First-principles data

| crystal | symmetry | functional | remark | energy of mixing from HfVO4 and HfTiO4 in the I41md structure [meV/atom] |
|---|---|---|---|---|
| Hf2TiVO8 | Imm2, orthorhombic | LDA | doubtful: it includes the strain energy of another functional's geometry | 20.49 |